Computed values

* KYZnTe₃ in Cmcm: r²SCAN+rVV10 total magnetic moment per atom 0.00 μ_B/atom
* AgHg in Pnma: DFT-r2SCAN total magnetic moment per atom 0.00 μ_B/atom
* GaBO₂Te in C2: DFT-r2SCAN total magnetic moment per atom 0.00 μ_B/atom
* YbCuSb in P6₃/mmc: BEEF-vdW total magnetic moment per atom 0.00 μ_B/atom
* LaAlH₆ in R-3m: r²SCAN+rVV10 total magnetic moment per atom 0.00 μ_B/atom
* Ba₄GeTe₂ in I-42d: DFT-r2SCAN total magnetic moment per atom 0.00 μ_B/atom
* La₂TaON₃ in I4mm: DFT-PBEsol total magnetic moment per atom 0.00 μ_B/atom
* AgCdGaTe₃ in Cm: HSE06+D3 total magnetic moment per atom 0.00 μ_B/atom
* Sr2ZnMoN4 in P21/m: BEEF-vdW total magnetic moment per atom 0.00 μ_B/atom
* K2Hf(BO3)2 in P-3m1: DFT-r2SCAN total magnetic moment per atom 0.00 μ_B/atom
* Hf₇Al₆ in R-3m: DFT-r2SCAN total magnetic moment per atom 0.00 μ_B/atom
* RbTa(PO₄)₂ in R-3: DFT-r2SCAN total magnetic moment per atom 0.00 μ_B/atom
* ThAsS in P4/nmm: r²SCAN+rVV10 total magnetic moment per atom 0.00 μ_B/atom
* Zr₆Sb₂Se in P-62m: DFT-r2SCAN total magnetic moment per atom 0.00 μ_B/atom
* MoTc₂C in R-3m: DFT-r2SCAN total magnetic moment per atom 0.00 μ_B/atom
* Na₂SrP₆ in P6/mmm: DFT-r2SCAN total magnetic moment per atom 0.00 μ_B/atom